{"compound": "OH-functionalized 4H-SiC(0001) with one group on each top-layer Si atom", "system": "MoF6 adsorbed, 0.98 nm² cell", "method": "r²SCAN+rVV10", "remark": "an electron probably moves on adsorption; on the hexagonally stacked one of this polytype's two terraces", "nearest-neighbor distance from the molecule's F to surface H [angstrom]": 2.16, "Q_Bader(adsorbate) [e]": -0.13}